Simulation summary

When Na$_{2}$Mg(H$_{2}$P$_{2}$O$_{7}$)$_{2}$·4H$_{2}$O (#11) is calculated with r2SCAN+rVV10, the in-plane electron mass is 0.54 m_e, the electron DOS effective mass is 0.53 m_e, the N$_{C}$ (300 K) is 9.7e+18 per cm³, the energy offset of the second conduction band from the first is 1.01 eV, the in-plane hole effective mass m*$_{h}$,∥ is 47 m_e and the m$_{h}$* (DOS) is 16 m_e.
When Sm(IO$_{3}$)$_{3}$·2H$_{2}$O (#2) is calculated with r2SCAN+rVV10, the in-plane electron mass is 2.2 m_e, the electron DOS effective mass is 2.6 m_e, the N$_{C}$ (300 K) is 1e+20 per cm³, the energy offset of the second conduction band from the first is 0.20 eV, the hole effective mass is 6.7 m_e and the in-plane hole effective mass m*$_{h}$,∥ is 6.2 m_e.
When Tl$_{2}$InMoF$_{6}$ (#59) is calculated with r2SCAN+U, the in-plane electron mass is 0.61 m_e, the electron DOS effective mass is 1.2 m_e, the N$_{C}$ (300 K) is 3.4e+19 per cm³, the spacing of the two lowest conduction bands in the spin channel of the CBM is 0.00 eV, the energy separation to the opposite-spin conduction band minimum is 0.08 eV and the hole effective mass is 2.4 m_e.
We ran r2SCAN+rVV10 on La$_{2}$CeBr$_{6}$ (#12) and found that its in-plane electron mass is 0.84 m_e, its electron DOS effective mass is 1.9 m_e, its N$_{C}$ (300 K) is 6.8e+19 per cm³, its spacing of the two lowest conduction bands in the spin channel of the CBM is 0.22 eV, its energy separation to the opposite-spin conduction band minimum is 0.26 eV and its hole effective mass is 8.5 m_e.
When monoclinic Tl₂TiI₄Cl₂ (No. 12) is calculated with r2SCAN+rVV10, the in-plane electron mass is 1.3 m_e, the electron DOS effective mass is 1.5 m_e, the N$_{C}$ (300 K) is 4.8e+19 per cm³, the energy offset of the second conduction band from the first is 0.28 eV, the hole effective mass is 0.98 m_e and the in-plane hole effective mass m*$_{h}$,∥ is 0.84 m_e.
We ran r2SCAN+U+rVV10 on FeHfBr$_{6}$ (#15) and found that its in-plane electron mass is 4.3 m_e, its electron DOS effective mass is 8.3 m_e, its N$_{C}$ (300 K) is 6e+20 per cm³, its spacing of the two lowest conduction bands in the spin channel of the CBM is 0.07 eV, its hole effective mass is 8.8 m_e and its in-plane hole effective mass m*$_{h}$,∥ is 6.5 m_e.
We ran r2SCAN+rVV10 on ZrSn2F8 (C2/m) and found that its in-plane electron mass is 5.9 m_e, its electron DOS effective mass is 7.9 m_e, its N$_{C}$ (300 K) is 5.5e+20 per cm³, its energy offset of the second conduction band from the first is 0.00 eV, its hole effective mass is 3.8 m_e and its in-plane hole effective mass m*$_{h}$,∥ is 4.2 m_e.
We ran r2SCAN+rVV10 on PbSnBr$_{4}$ (#10) and found that its in-plane electron mass is 0.33 m_e, its electron DOS effective mass is 0.49 m_e, its N$_{C}$ (300 K) is 8.7e+18 per cm³, its energy offset of the second conduction band from the first is 0.95 eV, its hole effective mass is 1.3 m_e and its in-plane hole effective mass m*$_{h}$,∥ is 1.2 m_e.
We ran r2SCAN+U on Tl$_{2}$Ni$_{3}$F$_{8}$ (#12) and found that its in-plane electron mass is 0.97 m_e, its electron DOS effective mass is 2.0 m_e, its N$_{C}$ (300 K) is 7.2e+19 per cm³, its spacing of the two lowest conduction bands in the spin channel of the CBM is 0.00 eV, its energy separation to the opposite-spin conduction band minimum is 0.27 eV and its hole effective mass is 3.1 m_e.
When Ta$_{2}$VSe$_{2}$S$_{4}$ (#8) is calculated with r2SCAN+rVV10, the in-plane electron mass is 3.0 m_e, the electron DOS effective mass is 8.7 m_e, the N$_{C}$ (300 K) is 6.5e+20 per cm³, the spacing of the two lowest conduction bands in the spin channel of the CBM is 0.01 eV, the hole effective mass is 5.1 m_e and the in-plane hole effective mass m*$_{h}$,∥ is 3.5 m_e.
We ran r2SCAN+rVV10 on C13H14Cl2N2Pb (P21/m) and found that its in-plane electron mass is 1.9 m_e, its electron DOS effective mass is 2.0 m_e, its N$_{C}$ (300 K) is 7.3e+19 per cm³, its energy offset of the second conduction band from the first is 0.02 eV, its hole effective mass is 5.0 m_e and its in-plane hole effective mass m*$_{h}$,∥ is 3.8 m_e.
When C11H11NO5Zn (P-1) is calculated with r2SCAN+rVV10, the in-plane electron mass is 20 m_e, the electron DOS effective mass is 12 m_e, the N$_{C}$ (300 K) is 1e+21 per cm³, the energy offset of the second conduction band from the first is 0.40 eV, the hole effective mass is 12 m_e and the in-plane hole effective mass m*$_{h}$,∥ is 8.2 m_e.
When FeBAs$_{2}$O$_{6}$ (#15) is calculated with r2SCAN+U+rVV10, the in-plane electron mass is 15 m_e, the electron DOS effective mass is 9.7 m_e, the N$_{C}$ (300 K) is 7.6e+20 per cm³, the spacing of the two lowest conduction bands in the spin channel of the CBM is 0.12 eV, the hole effective mass is 5.3 m_e and the in-plane hole effective mass m*$_{h}$,∥ is 5.9 m_e.
We ran r2SCAN+rVV10 on MgGeS$_{3}$ (#12) and found that its in-plane electron mass is 0.27 m_e, its electron DOS effective mass is 0.67 m_e, its N$_{C}$ (300 K) is 1.4e+19 per cm³, its energy offset of the second conduction band from the first is 0.39 eV, its hole effective mass is 1.4 m_e and its in-plane hole effective mass m*$_{h}$,∥ is 2.0 m_e.
We ran r2SCAN+U on CaFeO$_{2}$I (#12) and found that its in-plane electron mass is 17 m_e, its electron DOS effective mass is 11 m_e, its N$_{C}$ (300 K) is 9.4e+20 per cm³, its spacing of the two lowest conduction bands in the spin channel of the CBM is 0.01 eV, its hole effective mass is 0.90 m_e and its in-plane hole effective mass m*$_{h}$,∥ is 0.60 m_e.
When RbWOBr4 (C2/m) is calculated with r2SCAN+U+rVV10, the in-plane electron mass is 1.8 m_e, the electron DOS effective mass is 3.8 m_e, the N$_{C}$ (300 K) is 1.9e+20 per cm³, the spacing of the two lowest conduction bands in the spin channel of the CBM is 0.04 eV, the hole effective mass is 3.6 m_e and the in-plane hole effective mass m*$_{h}$,∥ is 9.1 m_e.
We ran r2SCAN+rVV10 on alpha-Bi$_{4}$(P$_{2}$Se$_{6}$)$_{3}$ and found that its in-plane electron mass is 0.57 m_e, its electron DOS effective mass is 1.1 m_e, its N$_{C}$ (300 K) is 2.8e+19 per cm³, its energy offset of the second conduction band from the first is 0.00 eV, its hole effective mass is 2.0 m_e and its in-plane hole effective mass m*$_{h}$,∥ is 1.6 m_e.
When Bi$_{2}$OS$_{2}$ (#72) is calculated with r2SCAN+rVV10, the in-plane electron mass is 0.30 m_e, the electron DOS effective mass is 0.67 m_e, the N$_{C}$ (300 K) is 1.4e+19 per cm³, the energy offset of the second conduction band from the first is 0.46 eV, the hole effective mass is 0.56 m_e and the in-plane hole effective mass m*$_{h}$,∥ is 0.95 m_e.
We ran r2SCAN+rVV10 on SnTeS$_{4}$ (#12) and found that its in-plane electron mass is 0.40 m_e, its electron DOS effective mass is 0.91 m_e, its N$_{C}$ (300 K) is 2.2e+19 per cm³, its energy offset of the second conduction band from the first is 0.97 eV, its hole effective mass is 0.69 m_e and its in-plane hole effective mass m*$_{h}$,∥ is 0.57 m_e.
We ran r2SCAN+rVV10 on YPSe2S2 (P-1) and found that its in-plane electron mass is 0.63 m_e, its electron DOS effective mass is 1.7 m_e, its N$_{C}$ (300 K) is 5.3e+19 per cm³, its energy offset of the second conduction band from the first is 0.63 eV, its hole effective mass is 3.2 m_e and its in-plane hole effective mass m*$_{h}$,∥ is 3.1 m_e.
We ran r2SCAN+U+rVV10 on CrTiBr$_{6}$ (#15) and found that its in-plane electron mass is 6.0 m_e, its electron DOS effective mass is 4.9 m_e, its N$_{C}$ (300 K) is 2.7e+20 per cm³, its spacing of the two lowest conduction bands in the spin channel of the CBM is 0.00 eV, its hole effective mass is 8.6 m_e and its in-plane hole effective mass m*$_{h}$,∥ is 6.5 m_e.
When CdSbI (#11) is calculated with r2SCAN+rVV10, the in-plane electron mass is 0.20 m_e, the electron DOS effective mass is 0.32 m_e, the N$_{C}$ (300 K) is 4.4e+18 per cm³, the energy offset of the second conduction band from the first is 0.51 eV, the hole effective mass is 0.56 m_e and the in-plane hole effective mass m*$_{h}$,∥ is 0.39 m_e.
We ran r2SCAN+rVV10 on NaTc$_{12}$Br$_{25}$ (#2) and found that its in-plane electron mass is 5.4 m_e, its electron DOS effective mass is 5.6 m_e, its N$_{C}$ (300 K) is 3.3e+20 per cm³, its energy offset of the second conduction band from the first is 0.00 eV, its hole effective mass is 4.1 m_e and its in-plane hole effective mass m*$_{h}$,∥ is 2.8 m_e.
When PtO2 (Cmce) is calculated with r2SCAN+rVV10, the in-plane electron mass is 0.90 m_e, the electron DOS effective mass is 3.2 m_e, the N$_{C}$ (300 K) is 1.4e+20 per cm³, the energy offset of the second conduction band from the first is 0.50 eV, the hole effective mass is 4.4 m_e and the in-plane hole effective mass m*$_{h}$,∥ is 3.0 m_e.
We ran r2SCAN+rVV10 on C$_{4}$H$_{10}$N$_{4}$Na$_{2}$O$_{7}$ (#2) and found that its in-plane electron mass is 8.4 m_e, its electron DOS effective mass is 11 m_e, its N$_{C}$ (300 K) is 8.8e+20 per cm³, its energy offset of the second conduction band from the first is 0.00 eV, its hole effective mass is 26 m_e and its in-plane hole effective mass m*$_{h}$,∥ is 18 m_e.
We ran r2SCAN+U+rVV10 on CoCrCl6 (C2) and found that its in-plane electron mass is 7.8 m_e, its electron DOS effective mass is 5.1 m_e, its N$_{C}$ (300 K) is 2.9e+20 per cm³, its spacing of the two lowest conduction bands in the spin channel of the CBM is 0.04 eV, its energy separation to the opposite-spin conduction band minimum is 0.11 eV and its hole effective mass is 5.7 m_e.
When Tl$_{2}$BaNbBr$_{8}$ (#10) is calculated with r2SCAN+rVV10, the in-plane electron mass is 3.2 m_e, the electron DOS effective mass is 2.1 m_e, the N$_{C}$ (300 K) is 7.6e+19 per cm³, the spacing of the two lowest conduction bands in the spin channel of the CBM is 0.10 eV, the m$_{h}$* (DOS) is 17 m_e and the effective density of states in the valence band at room temperature is 1.7e+21 per cm³.
We ran r2SCAN+rVV10 on W$_{2}$SeS$_{3}$ (#6) and found that its in-plane electron mass is 0.61 m_e, its electron DOS effective mass is 1.3 m_e, its N$_{C}$ (300 K) is 3.8e+19 per cm³, its energy offset of the second conduction band from the first is 0.14 eV, its hole effective mass is 0.72 m_e and its in-plane hole effective mass m*$_{h}$,∥ is 0.69 m_e.
We ran r2SCAN+U+rVV10 on α-VTeO4 (P21/c) and found that its in-plane electron mass is 2.8 m_e, its electron DOS effective mass is 3.4 m_e, its N$_{C}$ (300 K) is 1.5e+20 per cm³, its spacing of the two lowest conduction bands in the spin channel of the CBM is 0.00 eV, its energy separation to the opposite-spin conduction band minimum is 0.31 eV and its hole effective mass is 5.6 m_e.
When CaICl$_{2}$ (#2) is calculated with r2SCAN+rVV10, the in-plane electron mass is 0.77 m_e, the electron DOS effective mass is 2.6 m_e, the N$_{C}$ (300 K) is 1e+20 per cm³, the energy offset of the second conduction band from the first is 2.84 eV, the hole effective mass is 3.5 m_e and the in-plane hole effective mass m*$_{h}$,∥ is 2.3 m_e.
When LaBi3O4I4 (Amm2) is calculated with r2SCAN+rVV10, the in-plane electron mass is 0.22 m_e, the electron DOS effective mass is 0.32 m_e, the N$_{C}$ (300 K) is 4.6e+18 per cm³, the energy offset of the second conduction band from the first is 1.50 eV, the hole effective mass is 0.89 m_e and the in-plane hole effective mass m*$_{h}$,∥ is 0.59 m_e.
We ran r2SCAN+U+rVV10 on HgMn5Br12 (C2/m) and found that its in-plane electron mass is 1.6 m_e, its electron DOS effective mass is 2.6 m_e, its N$_{C}$ (300 K) is 1e+20 per cm³, its spacing of the two lowest conduction bands in the spin channel of the CBM is 1.43 eV, its energy separation to the opposite-spin conduction band minimum is 0.14 eV and its hole effective mass is 2.6 m_e.